DFT results

PET-OMat-S (machine-learned potential) predicts that a neutral missing tantalum atom (site 2 of 7) in trigonal Ta7NbC4 in P3m1, trigonal (relative to the pure elements, supercell of 48 atoms) has a formation energy E_f of 4.41 eV.
r2SCAN gives the neutral strontium self-interstitial in tetragonal Cs2Sr2AsSb in P4mm, tetragonal (relative to the pure elements, supercell of 24 atoms) a formation energy E_f of 1.72 eV.